Compound; Symmetry; Method; Theoretical smallest direct gap [eV]; experimental value
rocksalt PbTe; Fm-3m; GW (G₀W₀@PBE); 0.877; smallest direct gap = 0.32 eV (rocksalt, 300 K, direct)